First-principles data

We ran r2SCAN on BaSr<sub>2</sub>Ge<sub>4</sub> (Immm) (remark: metallic, and in good metals electrons carry most of the heat) and found that its K/G is 1.40, its longitudinal elastic wave velocity (v<sub>l</sub>) is 4.08 km s⁻¹, its v<sub>t</sub> is 2.47 km s⁻¹, its Debye-averaged speed of sound is 2.73 km s⁻¹, its Debye characteristic temperature is 266 K and its minimum lattice thermal conductivity is 0.54 W m-1 K-1.